orthorhombic ordered CdS0.25Se0.75 (space group Amm2, #38)
functional: PBEsol
calculated bandgap energy: 0.5 eV